{"formula": "Co₃Ga₂Al₂", "sg": "R3̄m", "xc": "HISS", "calculated band gap [eV]": 0.00}
{"formula": "Cs₂CuBrCl₆(100) surface", "sg": "I4/mmm", "case": "7.5 Å slab", "xc": "SG4", "calculated band gap [eV]": 0.86}
{"formula": "BaAlSnH", "case": "(11-20) film, about 11 Å thick (on the ordered crystal's own axes), with I for the outermost H", "xc": "PBEsol", "calculated band gap [eV]": 0.40}
{"formula": "Mg₂Au₃Ag₄(100) surface", "sg": "C2/m", "case": "8.7 Å slab", "xc": "HSE12s+SOC", "calculated band gap [eV]": 0.00}
{"formula": "CaNbO3", "sg": "Pnma", "case": "(001) surface, 8.2 Å film", "xc": "HSE06", "calculated band gap [eV]": 0.00}
{"formula": "HoOH", "sg": "F-43m", "case": "(110) surface, 3.7 Å film", "xc": "PBEsol", "calculated band gap [eV]": 0.50}
{"formula": "MgPdAu6", "sg": "I4/mmm", "case": "(100) surface, 6.0 Å film", "xc": "PBEsol", "calculated band gap [eV]": 0.00}
{"formula": "La₂Pd₂Si₃Ge", "sg": "Amm2", "xc": "r2SCAN+SOC", "calculated band gap [eV]": 0.00}
{"formula": "SrGaN", "sg": "P4/nmm", "case": "(100) surface, 3.8 Å film", "xc": "HSE06", "calculated band gap [eV]": 1.32}
{"formula": "MgCdTe2", "sg": "R3m", "case": "(11-20) surface, 11.4 Å film", "xc": "HSE06", "calculated band gap [eV]": 2.57}
{"formula": "TiSn2S6", "sg": "P-31m", "xc": "r2SCAN+D3(BJ)", "calculated band gap [eV]": 0.35}
{"formula": "MgAg₂GeO₄(100) surface", "sg": "I4̄", "case": "7.5 Å slab", "xc": "r2SCAN", "calculated band gap [eV]": 1.15}
{"formula": "Ga₂Al₂AsSb₃(010) surface", "sg": "Cm", "case": "6.4 Å slab", "xc": "HSE06", "calculated band gap [eV]": 0.60}
{"formula": "Ge6SiC", "sg": "Cm", "case": "(010) surface, 7.5 Å film", "xc": "HISS", "calculated band gap [eV]": 0.63}
{"formula": "WPd₃Cu₂", "sg": "P4/mmm", "xc": "HSE06", "calculated band gap [eV]": 0.00}
{"formula": "CsRbPtC₂(112̄0) surface", "sg": "P3m1", "case": "8.2 Å slab", "xc": "GW (G0W0@r2SCAN)", "calculated band gap [eV]": 1.41}
{"formula": "ScAl₂(101̄0) surface", "sg": "P6₃/mmc", "case": "4.6 Å slab", "experiment": "bulk ScAl2 (C15 (Cu2Mg type), Fd-3m): band gap 0 eV (a metal, no gap)", "xc": "HSE06", "calculated band gap [eV]": 0.00}
{"formula": "Ga₂Al₃As₂Sb₃(112̄0) surface", "sg": "R3m", "case": "4.2 Å slab", "xc": "HSE12s", "calculated band gap [eV]": 2.06}
{"formula": "MgScZrIr(110) surface", "sg": "F4̄3m", "case": "14.1 Å slab", "xc": "HSE06", "calculated band gap [eV]": 0.00}
{"formula": "Ni₅AlSe₂", "sg": "I4/mmm", "xc": "HSE06", "calculated band gap [eV]": 0.00}
{"formula": "V₂CS₂", "sg": "P3̄m1", "case": "2D sheet, 2 layers thick", "xc": "HSE06+D3(BJ)", "calculated band gap [eV]": 0.00}
{"formula": "LaPtPdAl₂(100) surface", "sg": "P4/nmm", "case": "8.7 Å slab", "xc": "HSE12s", "calculated band gap [eV]": 0.00}
{"formula": "Hf₂PdSi₂(100) surface", "sg": "Immm", "case": "7.6 Å slab", "xc": "PBEsol", "calculated band gap [eV]": 0.00}
{"formula": "CaNiPN(100) surface", "sg": "P4/nmm", "case": "5.4 Å slab", "xc": "HSEsol", "calculated band gap [eV]": 0.00}